When a pair made of a substitutional Bi dopant and a substitutional C dopant in Ge-I (at the measured lattice, charge 0, spin 1/2, about C3v symmetry, nucleus: Bi with 1 C at 2.56 Å and 3 Ge at 2.71 to 2.72 Å, part of the defect, 2.56 Å from the atom with the most spin) is calculated with r²SCAN on HSE06 geometries (remark: the isotropic part lacks core polarization), the isotropic ²⁰⁹Bi hyperfine coupling a is 7402 MHz and the axial ²⁰⁹Bi hyperfine coupling b (A∥ = a + 2b) is -13.0 MHz. We ran PBEsol on HSE06 geometries on a pair made of a substitutional Au dopant and a substitutional Bi dopant in Si-I (charge +1, spin 3/2, about C3v symmetry, nucleus: Bi with 3 Si at 2.62 Å and 1 Au at 2.75 Å, part of the defect, 2.75 Å from the atom with the most spin) (remark: the ground state is unsure; not a gapped ground state in this method; the isotropic part lacks core polarization) and found that its isotropic ²⁰⁹Bi hyperfine coupling a is 591 MHz and its axial ²⁰⁹Bi hyperfine coupling b (A∥ = a + 2b) is 51.9 MHz.